Calculated properties

cubic intermetallic MgCu2 [#227]
functional: LAK
C33: 128 GPa
C44: 45.2 GPa
C66: 45.2 GPa
measured: C44 = 42.3 GPa

alpha-GeTe [#160]
functional: r²SCAN
C33: 30.4 GPa
C44: 27.0 GPa
C66: 36.4 GPa